Simulation summary

1. Hf1 N6 Zr5 (space group P4/mmm, no. 123): PBEsol computed VBM–CBM gap 0.0 eV
2. C2 Hf1 Ta1 (space group Pmmn, no. 59): LDA computed VBM–CBM gap 0.0 eV
3. La1 Pd2 Y1 (space group Amm2, no. 38): HISS computed VBM–CBM gap 0.0 eV
4. orthorhombic LaYO3 (space group Pnma, no. 62), (001) plane strained biaxially by -2.4%: HSE06 computed VBM–CBM gap 6.3 eV